BH3* → BH2* + H* on Mo(321) precovered with 3.6 N(CH3)2/nm², supercell area of 1.11 nm² | harmonic transition-state theory on r2SCAN+rVV10//rev-vdW-DF2 (remark: the same calculation in rev-vdW-DF2 missed its lab check on clean surfaces' barriers; the layer rearranges into a higher form than its reference, and a lower one may exist) | log10 of the backward rate constant in site⁻¹ s⁻¹ at 300 °C and unit coverages: 6.9